Simulation summary

Experiment gives unstrained VSi2 (P6222) a band gap of 0 eV (a metal, no gap). Within DFT (r2SCAN), vanadium disilicide (VSi2) (space group Fddd) ((100) in-plane biaxial strain of -1.5%) is found to have a calculated band-gap energy of 0.0 eV. CsLaTe2 (space group R3m) was studied in hybrid DFT (HSE06), where its calculated band-gap energy equals 2.4 eV. Al2GaB2P5 (space group Cm) was studied in PBEsol+D3, where its calculated band-gap energy equals 0.4 eV. BiSbSTeSe (space group Cm) ((100) in-plane biaxial strain of +1%) was studied in r2SCAN+D4, where its calculated band-gap energy equals 0.5 eV. L1₂-ordered Pt3Ag (+1.6% uniaxial deformation along [001], cell otherwise fixed) was studied in WC, where its calculated band-gap energy equals 0.0 eV. Ag6InSn (space group P-6m2) was studied in DFT (LDA), where its calculated band-gap energy equals 0.0 eV. Within hybrid DFT (HSE06), NiCoSe2 (space group R-3m) is found to have a calculated band-gap energy of 0.0 eV. Within hybrid DFT (HSE06), RhPdZnGa (space group Cmm2) is found to have a calculated band-gap energy of 0.0 eV. Zr3Cu4Ge2 (space group P-62m) was studied in hybrid DFT (HSE06), where its calculated band-gap energy equals 0.0 eV. Within DFT (LDA), NaRb2TlF6 (space group R-3) ((0001) in-plane biaxial strain of -2.25%, no out-of-plane cell relaxation) is found to have a calculated band-gap energy of 3.7 eV. LiAlC (space group F-43m) was studied in WC, where its calculated band-gap energy equals 0.8 eV. Sr2ScAuO6 (space group Fm-3m) (in the unit cell of Ba2ScAuO6) was studied in hybrid DFT (HSE06), where its calculated band-gap energy equals 3.1 eV. Nb2Ru (space group P-3m1) (in the unit cell of Hf2Ru) was studied in DFT (PBEsol), where its calculated band-gap energy equals 0.0 eV. Within evGW0@r2SCAN, CuInAl4O8 (space group F-43m) is found to have a calculated band-gap energy of 1.9 eV. HfTiN2O (space group I4mm) was studied in hybrid DFT (HSE06), where its calculated band-gap energy equals 2.1 eV. Within DFT (r2SCAN), SnSi2 (space group C2/m) (in the unit cell of GeSi2) (remark: doubtful: the gap is so narrow that the bands may be crossed or inverted) is found to have a calculated band-gap energy of 0.1 eV. Within hybrid DFT (HSE06), RbSrCaO6I (space group R3) (P = 2.5 GPa) is found to have a calculated band-gap energy of 4.8 eV. Within DD-r2SCANH, ordered AlP0.25As0.75 (space group R3m) ((0001) in-plane biaxial strain of -1%) is found to have a calculated band-gap energy of 2.2 eV. titanium orthosilicate (TiSiO4) (space group I4_1/a) was studied in AM05, where its calculated band-gap energy equals 2.5 eV. NaTe (space group R3m) was studied in hybrid DFT (HSE06), where its calculated band-gap energy equals 0.9 eV. cubic double perovskite strontium aluminum niobate (+4.5% strain applied along the [111] axis) was studied in M08-HX, where its calculated band-gap energy equals 7.4 eV. Ba4Sn2SeS7 (space group P1) was studied in HISS, where its calculated band-gap energy equals 3.8 eV. Ta2ZrWC2 (space group P3m1) was studied in HISS, where its calculated band-gap energy equals 0.0 eV. Within DFT (LDA), TiAu2 (space group I4/mmm) (-2.4% biaxial strain in the (100) plane) is found to have a calculated band-gap energy of 0.0 eV. Within hybrid DFT (HSE06), aluminum tetraoxycarbide (Al4CO4) (space group Cmc2_1) (+1.5% strain applied along the [001] axis) is found to have a calculated band-gap energy of 5.1 eV. ordered PtSe1.5Te0.5 (space group P3m1) (-2% strain applied along the [1-100] axis) was studied in HSE06+D3(BJ), where its calculated band-gap energy equals 0.0 eV. Within DFT (r2SCAN), B4PAsSb2 (space group Pmm2) (P = 3 GPa) is found to have a calculated band-gap energy of 0.3 eV. MgCd2S2Se (space group Imm2) (at 3 GPa) was studied in MN12-SX, where its calculated band-gap energy equals 2.5 eV. Within hybrid DFT (HSE06), Bi2O2Te (space group I4/mmm) is found to have a calculated band-gap energy of 0.3 eV. Within DFT (r2SCAN), TiTa2Mn (space group P4/mmm) is found to have a calculated band-gap energy of 0.0 eV. Within HSE12s, Mo4Al3 (space group I4/mmm) is found to have a calculated band-gap energy of 0.0 eV. HfCu3S4 (space group P-43m) was studied in HISS, where its calculated band-gap energy equals 0.0 eV.